First-principles data

| compound | case | method | remark | isotropic hyperfine interaction with the ²⁹Si nucleus [MHz] | ²⁹Si dipolar hyperfine coupling T (A∥ = a_iso + 2T) [MHz] |
|---|---|---|---|---|---|
| 4H-silicon carbide | native Si interstitial, 4H polytype, charge +1, spin 1/2, about C1 symmetry, nucleus: Si with 4 C at 1.82 to 2.03 Å and 1 Si at 2.35 Å, 3.43 Å from the atom with the most spin | hybrid DFT (HSE06) | this charge is never the stable one; probably depends on the cell's size; sensitive to the k-mesh; rough, as it's sensitive to the k-mesh; the isotropic part lacks core polarization | -39.6 | -5.78 |